DFT results

CH₃CH(CH₃)OH adsorbed on PF₃-precovered Ir(111) with 2.9 PF₃ per nm² (surface cell area 1.03 nm²) was studied in r2SCAN+rVV10//rev-vdW-DF2 (remark: the same calculation in rev-vdW-DF2 missed its lab check on clean surfaces), where its adsorption energy ΔE_ads (exothermic negative) equals -1.12 eV and its change in adsorption energy relative to the clean surface (positive = weaker binding) equals -0.03 eV.
Within HSE06 hybrid DFT, a H interstitial defect adjacent to Ga-site Zn in β-Ga₂O₃ (Ga site type: 4 × O at mean 1.84 Å, spin polarization 1 μB at q = +1 and 0 μB at q = 0) (remark: such barriers missed their lab check, and real ones can be far lower) is found to have a ΔE_b for electron capture, q = +1 (classical, from potential energy curves along the configuration coordinate) of 0.69 eV.
Within r2SCAN+rVV10, a loss peak (mostly the symmetric C-H stretch of CH2 bonded to C and N) in the infrared difference spectrum (after less before, reacting groups only, field normal to the surface, 20 cm-1 line width) of the step O-SiH2(NEt2)* + H2O → O-SiH2(OH)* + HNEt2 (earlier: SiH2(NEt2)2 binds at O-H and loses NEt2 as HNEt2) on OH-terminated amorphous InGaZnO₄ (6.9 OH nm⁻²) (cell area 1.2 nm²) (remark: such values missed their lab check in r2SCAN+rVV10; one small patch, and a learned potential made the glass; the product may have lower forms) is found to have a harm. freq. of 2984 cm⁻¹.
Within PBEsol on HSE06 geometries, Si on Hf's site next to W on Hf's site in monoclinic HfO2 (P21/c) (charge -2, spin 1, about C1 symmetry, nucleus: O with 1 Si at 1.70 Å and 2 Hf at 2.13 to 2.15 Å, 4.6 Å from the atom with the most spin) (remark: may be spin-contaminated) is found to have an isotropic hyperfine parameter a for ¹⁷O of 14.5 MHz, an electron–nuclear dipolar coupling constant T for ¹⁷O (A∥ = A_iso + 2T) of 3.60 MHz, a ¹⁷O C_Q of 2.41 MHz and a N↑ − N↓ in the atom's Voronoi cell of -0.044 electrons.
A Zn atom (neighbours O at 1.93, 2.06, 2.08 and 2.10 Å; H at 1.68 Å; nearest metal Ga at 2.96 Å; 1.68 Å from the defect) at an O vacancy holding one H (charge -1; as H on metal; the missing O was bonded to 2 Ga and 1 Zn; nearest metals Ga at 1.5 Å, Ga at 1.5 Å, Zn at 2.1 Å, Zn at 3.5 Å and Zn at 3.6 Å) in amorphous In-Ga-Zn oxide (In:Ga:Zn = 1:4:1) was studied in r2SCAN ΔSCF (remark: not checked against measurements; a learned potential made the glass; metals trap two of the electrons, and in HSE06 such forms are almost never as stable as charge +1; without the cell's charged background, about 0.2 eV higher per unit of positive charge), where its ΔE_B(Zn 2p) with respect to the pristine-film Zn average equals -0.61 eV.
An added Ga atom in TaC (Fm3̄m) (on a C site, having kicked out the C atom) was studied in r2SCAN meta-GGA, where its q_Bader(Ga) equals -0.54 e, its atomic magnetic moment of gallium equals 0 μB, its relaxation volume ΔV_rel equals 20.1 Å^3, its nearest Ga–C separation equals 1.91 Å and its nearest Ga–Ta separation equals 2.42 Å.
Ga-site Cd adjacent to Ga-site Al in wurtzite GaN (P6₃mc) (charge 0, spin 1/2, about Cs symmetry, nucleus: Al with 4 N at 1.85 to 1.91 Å, part of the defect, 3.38 Å from the atom with the most spin) was studied in HSE06 hybrid DFT (remark: the isotropic part lacks core polarization), where its ²⁷Al Fermi contact coupling A_iso equals -2.22 MHz and its ²⁷Al dipolar hyperfine coupling b (A_∥ = a_iso + 2b) equals -0.30 MHz.
An O atom (bonded to 3 In; 2.85 Å from the defect) at interstitial H (charge -1; as a hydroxyl; nearest metals In at 2.5 Å, In at 2.6 Å, In at 2.8 Å, In at 3.0 Å and In at 3.3 Å) in amorphous In-Ga oxide (In:Ga = 3:1) was studied in LAK on r2SCAN geometries (remark: such values missed their lab check; a learned potential made the glass; it may ionize in a larger cell; metals trap two of the electrons, and in HSE06 such forms are almost never as stable as charge +1), where its ¹⁷O quadrupolar coupling constant C_Q equals 4.09 MHz.
An O atom (bonded to 3 In and 1 Ga; 3.46 Å from the defect) at an O vacancy holding two H (charge 0; as two H on metals; the missing O was bonded to 2 Ga and 1 Zn; nearest metals Ga at 1.6 Å, Ga at 2.1 Å, Zn at 2.1 Å, Ga at 3.2 Å and In at 3.5 Å) in amorphous In-Ga-Zn oxide (In:Ga:Zn = 10:1:1) was studied in r2SCAN meta-GGA (remark: such values missed their lab check; a learned potential made the glass; includes a lasting rearrangement of the glass), where its ¹⁷O quadrupolar coupling constant C_Q equals 3.54 MHz and its EFG asymmetry parameter η equals 0.48.
Na_Ti in a-Ru₅₀Ti₅₀ (average over sites) was studied in RPBE on r2SCAN geometries (remark: not checked against measurements; a learned potential made the glass; other atoms move most in some hops; some hops don't start from their lowest state; only 1 site gave a value; sites were chosen for an easy hop of the host's atom), where its E_m into a neighbouring V_Ti equals 0.05 eV.
Within LAK on r2SCAN geometries, a Ga atom (neighbours O at 1.85, 1.86 and 1.86 Å; nearest metal Ga at 3.05 Å; 1.95 Å from the defect) with the most spin in its sphere at an O vacancy holding one H (charge 0; as H on metal; the missing O was bonded to 2 In and 1 Ga; nearest metals Ga at 2.0 Å, In at 2.0 Å, In at 2.1 Å, In at 3.7 Å and Ga at 3.7 Å) in amorphous InGaO_x (In/Ga = 1/1) (remark: not checked against measurements; a learned potential made the glass; it may ionize in a larger cell; the isotropic part lacks core polarization; this form is never the stable one in HSE06) is found to have an A_iso(⁶⁹Ga) of 3017 MHz, a ⁶⁹Ga principal hyperfine coupling (smallest in magnitude) of 2945 MHz, an intermediate-magnitude ⁶⁹Ga A-tensor principal component of 2945 MHz and a principal ⁶⁹Ga HFCC (largest in magnitude) of 3159 MHz.
Within HSE06 hybrid DFT, O-site N adjacent to O-site N in ordered Hf₀.₅Zr₀.₅O₂ (Pc) (polar orthorhombic phase, Hf and Zr in alternate (001) planes, charge +1, spin 1/2, on the O site with 1 Hf and 2 Zr at a mean 2.11 Å and the O site with 1 Hf and 2 Zr at a mean 2.11 Å, about C1 symmetry, nucleus: O with 2 Zr at 2.11 to 2.34 Å and 2 Hf at 2.14 to 2.16 Å, 2.53 Å from the atom with the most spin) is found to have an isotropic hyperfine parameter a for ¹⁷O of -4.95 MHz, an electron–nuclear dipolar coupling constant T for ¹⁷O (A∥ = A_iso + 2T) of -1.62 MHz, a ¹⁷O C_Q of -1.33 MHz, an EFG asymmetry parameter η of 0.79, a N↑ − N↓ in the atom's Voronoi cell of 0.007 electrons and an atomic s spin population ρ_s (PAW sphere) of 0.001 electrons.